Simulation summary

Crystal  Space group  Case  Functional  Remark  Result
bare GaN(10-10) surface  -  band of the antisymmetric Ga-N stretch of N bonded to three Ga and Mo (the highest in wavenumber of 3 such; one mode per cell) at the reacting site after the step MoO2Cl2 → MoO2Cl* + Cl*, 1.0 nm² per periodic cell  DFT-PBEsol  the product may have lower forms  mean length of the stretching bonds 1.989 Å
free-standing (001) slab of monoclinic (P21/c) HfO2 with 6 cation layers  -  unpassivated slab, 2×1 in-plane supercell, 1 Zr in place of Hf per 53 Å², dopants in the second cation plane  r2SCAN on r2SCAN+rVV10 geometries  the same calculation in r2SCAN+rVV10 missed its lab check  segregation energy from the film's middle (negative if favorable) -0.014 eV per Zr
bare Ge(100), with buckled dimers (p(2×2))  -  C atom (bonded to 3 C and Ru) of intact adsorbed Ru(EtCp)2, coverage 0.78 per nm²  r2SCAN on r2SCAN+rVV10 geometries  partly dissociated, with a bond stretched by over 18%  Bader charge of C (ground state) -0.02 e
α-Al2O3  R-3c  complex formed by Al-site Zr and Al-site Y, charge -1, spin 1, about C1 symmetry, nucleus: Zr with 6 O at 2.09 to 2.22 Å, part of the defect and with the most spin  DD-PBE0 on HSE06 geometries  -  net spin on the atom (in its Voronoi cell) 1.113 electrons